DFT results

Q: What does DFT-PBE give for Gd5TiCo2 (I4/mcm)?
A: The site magnetic moment (max.) is 7.07 μ_B, the saturation magnetization is 1.46 T, the magnitude of the spin polarisation P at the Fermi energy is 1 % and the E(lowest non-FM order) − E(FM) is -3 meV per magnetic atom.